## Si on Hf's site near the interface of monoclinic HfO2(001) on amorphous SiO2, 5.8 Å into the monoclinic HfO2 from interface 1, at a site bonded to 7 O
HSE06 results
remark: one site in one model; its depth differs with its charge; this method missed its lab check
isotropic hyperfine coupling constant A<sub>iso</sub> of the 17O nucleus with the most spin density, charge state +1: -45.6 MHz